{"formula": "LaCuAuGa₂", "sg": "I4̄m2, tetragonal", "xc": "DFT-HSE06", "calculated band gap Eg [eV]": 0.0}
{"formula": "Ag2SrO2", "sg": "P-3m1", "case": "on the lattice of Na2SrO2", "xc": "MACE-MPA-0 (machine-learned potential)", "K0 [GPa]": 104}
{"formula": "Sc₄IrCoPt₂", "sg": "R3̄m, rhombohedral", "xc": "DFT-PBEsol", "volume per atom [A^3/atom]": 16}
{"formula": "PtNiPb₂O₆", "sg": "R3, rhombohedral", "xc": "PET-OMat-S (machine-learned potential)", "modulus of rigidity (Hill average) [GPa]": 37.32, "VRH-averaged elastic modulus E [GPa]": 99.65, "elastic stiffness constant C11 [GPa]": 207.4, "elastic stiffness constant C12 [GPa]": 109.0, "elastic stiffness constant C13 [GPa]": 78.06, "elastic stiffness constant C33 [GPa]": 87.76}